{"formula": "orthorhombic (Pca2_1) Hf0.5Zr0.5O2(111) ferroelectric capacitor with Ru(0001) electrodes at zero bias", "case": "6 cation planes thick, ordered alloy, hcp Ru strained to fit the film, abrupt single-domain model, polarization counted from cubic fluorite, with Mo in place of the metal of the electrode's first plane at its top interface, polarized toward the top interface", "xc": "RPBE on r2SCAN+rVV10 geometries", "remark": "not checked against measurements", "shift in the top-interface electron SBH from the unmodified interface's [eV]": -0.66}
{"formula": "short-circuited Pt(111)/wurtzite Al0.67Sc0.33N(0001)/Pt(111) capacitor", "case": "8 cation planes thick, ordered alloy with zigzag chains of the rarer cation, fcc Pt strained to fit the film, abrupt single-domain model, with Ti in place of the metal of the electrode's first plane at its top interface, polarized toward the top interface", "xc": "r2SCAN+rVV10", "remark": "not checked against measurements; an electrode reconstructed", "shift in the top-interface electron SBH from the unmodified interface's [eV]": -1.37}